DFT results

We ran HSE06 on a (010)-oriented surface of monoclinic Fe$_{2}$P$_{2}$O$_{7}$ in P2$_{1}$/c, monoclinic (9.8 Å thick film) and found that its calculated bandgap energy is 3.73 eV.
We ran r2SCAN on Cd$_\text{Pd}$ in tetragonal La$_{2}$CoPdC in P4/mmm, tetragonal (1 out of 6) and found that its ΔE$_{sub}$ is 0.86 eV.